Simulation summary

1. interface between tantalum(110) and zirconium nitride (001): r2SCAN+rVV10 interfacial cleavage energy 3.32 J m⁻², min(W_sep, 2γ_metal) 3.32 J m⁻², contact angle θ 80.8 degrees, equilibrium interfacial distance d0 2.19 angstrom
2. orthorhombic AuSn4(001) with a cubic HoHg(111) overlayer: r2SCAN+rVV10 work of separation (WoS) 2.29 J m⁻², minimum distance across the interface d_min 2.91 angstrom, contact potential difference (CPD) -1.55 eV
3. Im-3m Li(100) on P6/mmm BaAg5(11-21): r2SCAN+rVV10 work of separation (WoS) 1.30 J m⁻², minimum distance across the interface d_min 2.53 angstrom, contact potential difference (CPD) -0.271 eV
4. cubic gadolinium antimonide (100) with a hexagonal Hf3Al3C5(0001) overlayer: r2SCAN+rVV10 work of separation (WoS) 1.60 J m⁻², minimum distance across the interface d_min 2.71 angstrom, contact potential difference (CPD) -1.14 eV
5. F-43m LiAlSi(100) on C2/m Ga2O3(100): r2SCAN+rVV10 work of separation (WoS) 1.00 J m⁻², minimum distance across the interface d_min 1.82 angstrom, interfacial dipole energy -0.181 eV
6. cubic copper(111) with a cubic vanadium nitride (100) overlayer, coincidence cell 3: r2SCAN+rVV10 work of separation (WoS) 1.70 J m⁻², minimum distance across the interface d_min 2.13 angstrom, contact potential difference (CPD) -1.12 eV
7. Fm-3m Al(110) on Pm-3m SrTl(110): r2SCAN+rVV10 work of separation (WoS) 1.77 J m⁻², minimum distance across the interface d_min 2.88 angstrom, contact potential difference (CPD) 1.13 eV
8. rhombohedral MgPdF6(01-12) with a monoclinic indium tantalate (010) overlayer: r2SCAN+rVV10 work of separation (WoS) 0.636 J m⁻², minimum distance across the interface d_min 2.22 angstrom, interfacial dipole energy -0.312 eV
9. I4/mmm Ba2ZrS4(001) on Fd-3m Si(110), fit 2: r2SCAN+rVV10 work of separation (WoS) 0.881 J m⁻², minimum distance across the interface d_min 2.18 angstrom, interfacial dipole energy -2.04 eV
10. hexagonal barium aluminate (0001) with a cubic silver(111) overlayer: r2SCAN+rVV10 (remark: this method failed a lab check: work of separation) work of separation (WoS) 0.992 J m⁻²
11. hexagonal vanadium aluminum carbide (0001) with a hexagonal titanium(0001) overlayer: r2SCAN+rVV10 work of separation (WoS) 5.33 J m⁻², minimum distance across the interface d_min 2.72 angstrom, contact potential difference (CPD) -0.136 eV
12. hexagonal gallium nitride (10-10) with a 6H silicon carbide (0001)B overlayer: r2SCAN+rVV10 work of separation (WoS) 3.07 J m⁻², minimum distance across the interface d_min 1.61 angstrom